Within HSE12, a (001) thin film of TaNb2 (approximately 10 Å thick, with V on the outermost Nb sites) is found to have an electronic DOS in a window of about ±0.2 eV centered on the Fermi energy of 0.686 states/eV per atom.
Within r2SCAN+SOC, Mg4AuZn3 [R-3m] is found to have an electronic DOS in a window of about ±0.2 eV centered on the Fermi energy of 0.282 states/eV per atom.
Within r2SCAN+SOC, the (001) surface of Ti3Rh2Pt2 [C2/m] (12.6 Å thick) is found to have an electronic DOS in a window of about ±0.2 eV centered on the Fermi energy of 0.720 states/eV per atom.
The (100) surface of Y2Pd2In [P4/mbm] (15.3 Å thick) was studied in HISS (remark: doubtful), where its electronic DOS in a window of about ±0.2 eV centered on the Fermi energy equals 0.449 states/eV per atom.
Within r2SCAN, the (11-20) surface of Co3PdNi [R3m] (8.9 Å thick) is found to have an electronic DOS in a window of about ±0.2 eV centered on the Fermi energy of 0.900 states/eV per atom, a spin polarization near the Fermi level of -67.67 % and a highest spin moment of any atom of 2.089 μB.
The (100) surface of LaRuCoB2 [I-4m2] (5.6 Å thick) was studied in r2SCAN+rVV10, where its electronic DOS in a window of about ±0.2 eV centered on the Fermi energy equals 0.553 states/eV per atom.
Within vdW-DF3-opt1, Zr4Al [I4/m] is found to have an electronic DOS in a window of about ±0.2 eV centered on the Fermi energy of 1.270 states/eV per atom.
Within vdW-DF-cx, the (001) surface of Pd3AuSn [C2/c] (4.6 Å thick) is found to have an electronic DOS in a window of about ±0.2 eV centered on the Fermi energy of 0.392 states/eV per atom.
Within PBEsol, the (010) surface of NbW [Cmmm] (11.3 Å thick) is found to have an electronic DOS in a window of about ±0.2 eV centered on the Fermi energy of 0.806 states/eV per atom.
Within rMS-RPBEl, the (010) surface of Hf2NbVN4 [Cm] (4.7 Å thick) is found to have an electronic DOS in a window of about ±0.2 eV centered on the Fermi energy of 0.490 states/eV per atom.
The (100) surface of UAsS [P4/nmm] (5.7 Å film) was studied in PBEsol, where its electronic DOS in a window of about ±0.2 eV centered on the Fermi energy equals 2.001 states/eV per atom, its spin polarization near the Fermi level equals 83.46 % and its highest spin moment of any atom equals 1.925 μB.
Within r2SCAN, a (110) thin film of AuBi (approximately 10 Å thick, with Pd on the outermost Au sites) is found to have an electronic DOS in a window of about ±0.2 eV centered on the Fermi energy of 0.664 states/eV per atom.
The (110) surface of Ti4WRu3 [P4/mmm] (6.5 Å thick) was studied in PBEsol, where its electronic DOS in a window of about ±0.2 eV centered on the Fermi energy equals 1.107 states/eV per atom.
The (10-11) surface of Sc4HfAl2 [R-3m] (8.2 Å thick) was studied in PBEsol, where its electronic DOS in a window of about ±0.2 eV centered on the Fermi energy equals 1.628 states/eV per atom.
Within HSE06, the (100) surface of VCr2Mn [I4/mmm] (4.0 Å thick) is found to have an electronic DOS in a window of about ±0.2 eV centered on the Fermi energy of 0.738 states/eV per atom.
Within optB88-vdW, the (110) surface of molybdenum diarsenide [Cmc21] (9.3 Å thick) is found to have an electronic DOS in a window of about ±0.2 eV centered on the Fermi energy of 0.665 states/eV per atom.